{"compound": "Sr6LaCuAl4Os4O24", "space_group": "P1", "method": "r2SCAN+U", "net moment per magnetic atom from an unconstrained noncollinear calculation [μ_B]": 0.00}
{"compound": "IrWO6", "space_group": "R-3", "method": "r2SCAN+U", "net moment per magnetic atom from an unconstrained noncollinear calculation [μ_B]": 0.00}